Simulation summary

crystal & space group & functional & magnetic moment [μB/atom] \\
\hline
GaZn₄Cu₅ & C2/m, #12 & r²SCAN & 0.00 \\